## Sr$_{2}$Pd$_{3}$CuSb$_{4}$ in #115, Bi$_{\mathrm{Sb}}$ (site 3 of 3), 1 in 16
PET-OMAD-S (machine-learned potential) results
substitution energy: 0.48 eV

## MnCoPtGa, (110) film, about 8 Å thick, with Ir for the outermost Co
PBEsol results
⟨d$_{NN}$⟩: 2.543 angstrom
out-of-plane distance between the outermost atoms: 6.839 angstrom
shortest interatomic distance between a substituted site and the remainder of the film: 2.512 angstrom

## SnSi$_{4}$Ge$_{4}$C in #8
r2SCAN results
ΔH$_{f}$: 0.20 eV per atom

## In$_{2}$SbBi in #115, Mg$_{\mathrm{In}}$, 1 in 16
r2SCAN results
a-axis length: 4.693 angstrom
lattice parameter c: 6.657 angstrom
⟨d⟩ from the doped site to its 4 NNs: 2.833 angstrom
volume change per atom: -0.553 %